First-principles data

With r²SCAN+U, we obtain for rhombohedral FeO<sub>7</sub>RbSe<sub>2</sub> [R-3m, no. 166] a density of 3.90 g/cm³. Calculations on SrCaZn2Ga2 [P-3m1] with r²SCAN yield a states at the Fermi level of 0.29 per eV per atom. Calculations on Hf4Ni3Ir [Pmm2] with r²SCAN yield a plasma frequency of 3.41 eV, a rms Fermi velocity of 3.42 ×10⁵ m/s, a resistivity times mean free path of 15.6 ×10⁻¹⁶ Ω m², a lowest plasma frequency of 3.27 eV, a highest plasma frequency of 3.55 eV and a resistivity times mean free path along best axis of 15.1 ×10⁻¹⁶ Ω m². With r²SCAN, we obtain for tetragonal AlCaSiZn<sub>2</sub> [I-4m2, no. 119] an interband ε2 (0.5 eV) of 31, an interband ε2 (0.75 eV) of 17, an interband ε2 (1 eV) of 19, an interband ε2 (1.25 eV) of 16, an interband ε2 (1.5 eV) of 13 and an interband ε2 (2 eV) of 24.